According to CCSD(T)//PBE0-D3(BJ), the gas-phase reaction VCl4 → VCl3 + Cl (remark: the program warned about an electronic state) has a BDE_298 of 312.9 kJ mol⁻¹. At the B2GP-PLYP-D3(BJ)//ωB97X-D3(BJ) level, the gas-phase ion-pair formation e⁻ + CF2=CFCH=CH2 → CF2CFCHCH⁺ (rearranged) + H⁻ + e⁻ (parent molecule: 1,1,2-trifluoro-1,3-butadiene) (remark: not checked against measurements) shows a thermochemical threshold at 0 K of 11.40 eV.